{"compound": "La2Ru2Ir2As3P", "space_group": "C2", "method": "r²SCAN+SOC", "remark": "doubtful: the cell and its end members may not have kept one structure", "enthalpy of mixing ΔH_mix from the I-4m2 end members LaRuIrAs2 and LaRuIrP2 [meV/atom]": -2.337}